At the r2SCAN molecular dynamics level, one impact of a neutral 50 eV Ar atom on (-111)-oriented hydroxylated monoclinic HfO2 with 2.3 terminal and 2.3 bridging OH per nm², after 4.6 per nm² of its OH were swapped for F (incident along the normal, aimed at a point 0.1 Å from the highest Hf atom, on a line that passes 1.88 Å from F 0.6 Å above the top and 0.10 Å from Hf 0.4 Å below the top, slab at 0 K) (remark: the pseudopotentials make the closest collision's repulsion too high; one trajectory, not a mean) shows a kinetic energy of the atoms that stay (at the run's end, after 429 fs) of 8.21 eV, a gain in potential energy (at the run's end, after 429 fs) of 12.03 eV and an energy carried off by the damping that stands for the surrounding solid (at the run's end, after 429 fs) of 8.91 eV.
At the r2SCAN+rVV10 level, the reaction Sr-O + NH3 → Sr-NH2 + H-O of one molecule with one Sr-O bond in a-SrTiO3 (at one 2.54 Å bond picked for a low transition state, with the attacked Sr bonded to 6 O, and the leaving O to 1 Ti and 3 Sr at angles of 98°, 109° and 133° to the bond) (remark: a learned potential made the glass; other bonds change too; the attacked bond doesn't fully break) shows a zero-point correction to the transition-state energy (relative to the free gas and the empty glass) of 0.00 eV and a zero-point correction to the reaction energy (from the free gas and the empty glass) of 0.10 eV.